{"formula": "AlWCo6", "sg": "P-6m2", "xc": "DFT (PBEsol)", "atomic volume [Å3/atom]": 11.1}
{"formula": "Hf5TiN6", "sg": "P2/m", "xc": "vdW-DF-cx", "atomic volume [Å3/atom]": 11.2}
{"formula": "Ru7Ni3", "sg": "Amm2", "case": "(100)-plane biaxial strain: +1.6%", "xc": "DFT (PBE)", "atomic volume [Å3/atom]": 13.3}
{"formula": "Cs3RbV2F12", "sg": "P-4m2", "xc": "PBE+U", "atomic volume [Å3/atom]": 21.0}